Calculated properties

Calculations on Mo on Ga's site in β-Ga2O3 (space group C2/m) (in its lowest form at each charge) with r²SCAN (remark: the supercell may bias an open shell's anisotropy; not checked against measurements) yield a lowest principal value of the elastic dipole (positive if it expands the crystal) (charge +2, Fermi level at the valence band top) of 2.1 eV, a middle principal value of the elastic dipole (positive if it expands the crystal) (charge +2, Fermi level at the valence band top) of 6.5 eV and a highest principal value of the elastic dipole (positive if it expands the crystal) (charge +2, Fermi level at the valence band top) of 7.6 eV.
Calculations on nitrogen-doped t-ZrO2 (P42/nmc), anion-site dopant fraction 3.12%, compensating oxygen-vacancy fraction 1.56% of O sites (stress-free, Zr32O61N2 cell) with r2SCAN+rVV10 yield a volume per cation site of 33.51 Å³.